Computed values

RPBE//rev-vdW-DF2 run on surface reaction Si₃H₈* → SiH₃SiH₂* + SiH₃* over Si-terminated tetragonal MoSi₂(112) pre-covered by 1.8 adsorbed C₆H₆ per square nanometre, 1.65 nm² cell (remark: not checked against measurements; an adsorbed state may be short-lived) finished: energy change of the surface reaction, each species adsorbed on its own = -0.72 eV
PBEsol on rescaled r2SCAN geometries run on HfN in Fm3̄m, P bound to the Hf vacancy, P next to 1 N, including the vacancy's formation, P taken from PH3 with release of H2, removed Hf referred to the pure element (remark: not checked against measurements) finished: solution energy without ZPE correction = 5.60 eV, solution energy with zero-point vibrational energy (ZPVE) evaluated at the r2SCAN level = 5.43 eV
r2SCAN run on amorphous In-Ga-Zn oxide (In:Ga:Zn = 1:2:1), O atom (bonded to 2 In and 2 Ga; to 1 In and 2 Ga without the defect; 3.38 Å from the defect) at an O vacancy (charge +2; the missing O was bonded to 1 In, 1 Ga and 1 Zn; nearest metals Ga at 1.9 Å, Zn at 2.1 Å, In at 3.0 Å, In at 3.1 Å and In at 3.4 Å) (remark: such values missed their lab check; a learned potential made the glass; the structure isn't a minimum in HSE06; includes a lasting rearrangement of the glass) finished: ¹⁷O quadrupole coupling constant (C_Q) = 3.12 MHz, quadrupole asymmetry parameter η = 0.34
CCSD(T)//ωB97X-D3(BJ) run on the gas-phase dissociative electron attachment e⁻ + ZnCpMe → ZnMe⁻ + Cp (remark: not checked against measurements) finished: thermodynamic threshold energy at 0 K = 2.54 eV
DD-r2SCAN run on zincblende GaAs in F4̄3m, complex of a N dopant on an As site and an As vacancy, net spin 1 μB at charge 0 and 0 μB at charge -1, in a metastable form at charge 0 (remark: one charge is never the lowest (negative U)) finished: acceptor ionization energy (0/−1) = 0.74 eV, E_c − ε(0/−1) = 0.61 eV
r2SCAN run on interstitial F at the metastable form of the coincidence interface of C54 TiSi2(001) with N-terminated wurtzite AlN(000-1), most stable interstitial site, one solute atom per 0.79 nm², matched at 4:9 surface cells, rotated by 0.1°, AlN strained by 2.5% and 1.9%, with a the shortest axis and c the longest (remark: not checked against measurements; an idealized interface, with no sites tried inside the AlN; the clean interface may be only metastable) finished: E_segr vs interstitial solute in bulk TiSi₂ (<0 = bound) = -4.02 eV
r2SCAN-D4//ωB97X-D3(BJ) (ωB97X-V for some structures) run on gas-phase oxidative addition Ru(PhEt) + HBr → RuH(PhEt)Br, PhEt: ethylbenzene (remark: the same calculation in ωB97M-V missed its lab check on transition metals' reaction enthalpies) finished: ΔH_rxn at 298 K = -280.6 kJ/mol
optB88-vdW on rev-vdW-DF2 geometries run on bare (110)-oriented NiAl surface, ordered monolayer of the phosphonic acid C12H24F3O3P (R-PO(OH)2 → RPO3H* + ½ H2, R = 12,12,12-trifluorododecyl) (remark: this kind of calculation missed its lab check) finished: most favourable monolayer density in terms of energy per molecule (of 2.89, 3.46 and 4.33) = 4.33 molecules/nm²
r2SCAN+rVV10 on r2SCAN geometries run on Cl:Si₀.₅Ge₀.₅(100)-2×1 with one terminal Cl on each of the two atoms of every dimer, one impact of a neutral 50 eV Kr atom, incident along the normal, on a line that passes 0.53 Å from Cl 2.0 Å above the top and 1.22 Å from Ge at the top, slab at 0 K (remark: not checked against measurements; the slab is thin for this impact; a longer run might end differently; one trajectory, not a mean) finished: residual energy change ΔE (relaxed slab and departed species at rest minus unperturbed slab and free projectile) = 5.18 eV
RPBE//r2SCAN+rVV10 run on bare bixbyite-type Y₂O₃(111), reaction YCl3* + DME(g) → YCl3(DME)* (DME = 1,2-dimethoxyethane) at a top Y atom (originally bonded to 5 O), 1.94 nm² cell (remark: not checked against measurements; a state may be metastable) finished: energy change on ligand uptake = 0.25 eV
r2SCAN run on an extra Zn atom in amorphous Na2Si2O5, charge 0, mean over cells' lowest sites (remark: this method missed its lab check; a learned potential made the glass) finished: distance from Zn to its nearest neighbor = 2.04 Å
r2SCAN run on amorphous InGaZnO₄ cooled from the melt at 3 K/ps, O atom (bonded to 1 In and 2 Ga; 2.70 Å from the defect) at interstitial H (charge -1; as H on metal; nearest metals In at 1.8 Å, Zn at 2.5 Å, Ga at 2.9 Å, In at 3.1 Å and Ga at 3.1 Å) (remark: such values missed their lab check; a learned potential made the glass; usually not the lowest form at this charge; includes a lasting rearrangement of the glass) finished: ¹⁷O quadrupole coupling constant (C_Q) = 5.01 MHz, quadrupole asymmetry parameter η = 0.44